First-principles data

Zr4NbN4 in I4/m by PBEsol → average DOS within approximately ±0.2 eV of the Fermi level 0.343 states/eV per atom, polycrystalline shear modulus in the Voigt-Reuss-Hill approximation 139.6 GPa, E_Hill 350.8 GPa, C11 461.4 GPa, C12 170.1 GPa, C13 103.9 GPa
PdAuIn₄ in P4/mmm, (101)-oriented surface, film thickness 14.9 Å by LDA (VWN) → average DOS within approximately ±0.2 eV of the Fermi level 0.435 states/eV per atom
Ta₂Nb₂C₃, (112̄0)-oriented film, thickness: approx. 8 Å, indexing: ordered cell, substitution: W for outermost Ta by r²SCAN → average DOS within approximately ±0.2 eV of the Fermi level 0.480 states/eV per atom
Ca₃YZr₂N₆ in C2/m, (010)-oriented surface, film thickness 15.1 Å by HISS → average DOS within approximately ±0.2 eV of the Fermi level 0.235 states/eV per atom
MnPt₃Cu in Cmcm, (001)-oriented surface, film thickness 5.8 Å by HSE12s (remark: not the ground state) → average DOS within approximately ±0.2 eV of the Fermi level 0.323 states/eV per atom, spin polarization near the Fermi level -10.01 %, largest local magnetic moment (spin contribution) 4.620 μB
ordered W₁.₅Mo₁.₅Al in R32, (101̄0)-oriented surface, film thickness 10.1 Å by LDA → average DOS within approximately ±0.2 eV of the Fermi level 0.799 states/eV per atom
La4AuAg2Ga in R-3m, (11-20) surface, 7.9 Å film by sX-LDA → average DOS within approximately ±0.2 eV of the Fermi level 1.017 states/eV per atom
Au₈Ag₃In₂ in Cmmm, (110)-oriented surface, film thickness 14.0 Å by PBEsol (remark: doubtful) → average DOS within approximately ±0.2 eV of the Fermi level 0.306 states/eV per atom
TaNbWSi6 in Fmm2, (100) surface, 9.2 Å film by r2SCAN+D3(BJ)-ATM → average DOS within approximately ±0.2 eV of the Fermi level 0.339 states/eV per atom
NiWP2 in P63/mmc by PBEsol → average DOS within approximately ±0.2 eV of the Fermi level 0.271 states/eV per atom
BaCa6 in R-3, (10-10) surface, 9.5 Å film by MS-PBEl → average DOS within approximately ±0.2 eV of the Fermi level 1.512 states/eV per atom
SrPtSb in P6̄m2, (112̄0)-oriented surface, film thickness 11.3 Å by HSE06 → average DOS within approximately ±0.2 eV of the Fermi level 0.347 states/eV per atom